V4CrMn3 (P4/mmm), (110) surface, 6.0 Å film by GGA-PBEsol (remark: doubtful) => surface energy 3.46 J/m2
ordered Mg₀.₅Cd₀.₅Se (Cm, monoclinic), Ag on the Cd site (site 2 of 2), site fraction 1/8 by r²SCAN => net spin moment of the cell 1 μB, largest spin moment on one atom 0.178 μB
InAlGa3P3As2 (Cm) by r²SCAN => electron effective mass 0.11 m_e
Pb8Mg2TeS5Se4 (Amm2) by HSE (remark: doubtful: the cell and its end members may not have kept one structure) => energy of mixing from Pb4MgS3Se2 and Pb4MgTe3Se2 in the I4mm structure 23.55 meV/atom
VPd2NiGe2 (P21/m), (001) surface, 7.2 Å film by PBEsol+DMFT => largest lasting moment of a d shell in the paramagnet 2.443 μB, largest instantaneous moment of a d shell 2.879 μB
Sr2PbO4-type Cd₂SnO₄, Pb on the Sn site, site fraction 1/4 by HSE => lattice constant a 5.588 Å, lattice constant b 9.976 Å, lattice constant c 3.222 Å, mean distance from the doped site to its 6 nearest neighbours 2.167 Å, change in volume per atom 1.313 %
Cu1 Ir2 Nb1, (100) thin film, thickness ≈ 8 Å, indexed as {110} in the underlying tetragonal cell, Zn substituted for the outermost Cu by GGA-PBEsol => density of states within about 0.2 eV of the Fermi level 0.935 states/eV per atom
Al1 Ga1 Mn1 Ni5 (Fmm2, orthorhombic) by MGGAC => magnetic moment 0.71 μB/atom
Co2 Ni1 Rh1(112̄0) (P3m1, trigonal), 3.8 Å thick film by r²SCAN (remark: doubtful: it includes the strain energy of another functional's geometry) => surface energy 2.41 J/m2
Heusler MnCo2Si (Fm-3m), In substituting for Mn, 1 in 8 by GGA-PBEsol => substitution energy 1.98 eV
Co1 Fe4 Ga2(0001) (R3̄m, rhombohedral), 5.8 Å thick film by GGA-PBEsol => magnetic moment 1.61 μB/atom
ZrNiCuZn (F-43m), neutral Cu vacancy, 32-atom cell by r²SCAN => mean outward shift of the defect site's first shell of neighbours -0.079 Å, largest shift of a host atom 0.234 Å
Hf2 N1 O1 Zr6 (Fm3̄m, cubic) by SCAN => formation energy -1.04 eV/atom
As2 Ga2 In3 Sb3(100) (I4̄m2, tetragonal), 4.4 Å thick film by HISS => electron affinity 4.01 eV
Ga6 Pt1 Sr1 (P4/mmm, tetragonal), neutral Pt vacancy, 32-atom simulation cell, with respect to the elemental phases by PET-OMAD-S (machine-learned potential) => formation energy 2.46 eV
Cl1 Ge1 I3 Rb2 (Immm, orthorhombic) by HSE => calculated band gap 1.48 eV